First-principles data

According to HSE06 hybrid DFT, Cd4BeSe5 [I-4] has a calculated Eg^dir of 1.97 eV and a calculated Eg (with SOC) of 1.83 eV.
At the r2SCAN meta-GGA level, a (100) slab of scandium orthotantalate (ScTaO4) [I-4m2] shows a surface energy of 0.93 J/m^2.
According to r2SCAN meta-GGA, calcite LuBO3 [R-3c] has a shear modulus of 70 GPa and a Young's modulus of 184 GPa.
At the r2SCAN+rVV10 level, KBe4AlAsP3 [Imm2] shows a bulk modulus of 59 GPa.
At the r2SCAN meta-GGA level, ordered K2AgIn0.5Al0.5As2 [C2/m] shows a formation energy per atom of -0.53 eV/atom.
At the r2SCAN meta-GGA level, Ag2BeSiO4 [P1] shows a shear modulus of 45 GPa and a Young's modulus of 121 GPa.
At the r2SCAN meta-GGA level, a (110) slab of Ir2Pt6BeSi3 [P-4m2] shows a surface energy of 2.18 J/m^2.
According to DFT (PBEsol), LiTiVN3 [Imm2] has a calculated bandgap energy of 0.00 eV.
According to r2SCAN+U, NiB4O7 [F-43m] has a total magnetic moment per atom of 0.00 Bohr magnetons per atom.
According to r2SCAN+rVV10, W3Te4Se2 [C2/c] (temperature: 300) has a lattice thermal conductivity along the most conductive direction at 300 K (BTE, r2SCAN) of 26.68 W/m·K, a directionally averaged lattice thermal conductivity κl at 300 K for a monoisotopic composition (Peierls–Boltzmann equation, r2SCAN) of 18.96 W/m·K, a four-phonon contribution to the total scattering rate of heat-carrying phonons at 300 K (BTE, r2SCAN) of 3.0 %, a phonon MFP at 50% of cumulative κL at 300 K from the Boltzmann transport equation with r2SCAN of 138.8 nm, a κL along a at 300 K (BTE, r2SCAN) of 26.68 W/m·K and a lattice thermal cond. κ_latt ∥ b (T = 300 K, r2SCAN, Boltzmann eq.) of 26.64 W/m·K.
At the revTPSS level, ScOsSi3 [Cmmm] shows a mass density of 6.39 g/cm3 and an electronic DOS g(EF) of 0.63 per eV per atom.
At the r2SCAN meta-GGA level, BaAlGe [P63/mmc] shows a mass density of 4.62 g/cm3, a decomposition energy (negative if stable) of -26 meV per atom, a cohesive energy of 3.75 eV/atom and an electronic DOS g(EF) of 0.45 per eV per atom.
At the r2SCAN meta-GGA level, TiTa13C7 [P3] shows a bulk modulus of 266 GPa.
At the the Boltzmann equation for a metal (r2SCAN, scaled by Ziman's formula, with PBEsol's spin-orbit correction) level, Hf3SnN [Cmcm] (spin-orbit: if heavy) shows a r2SCAN Ziman electron-phonon resistivity at 77 K, SOC-corrected where applicable of 10.86 micro-ohm cm.
According to r2SCAN meta-GGA, a (01-12) slab of BiGaO3 [R3c] has a surface energy of 0.75 J/m^2.
According to r2SCAN+rVV10, ordered Mg0.5Hg0.5Te [I-42d] has a bulk modulus of 41 GPa.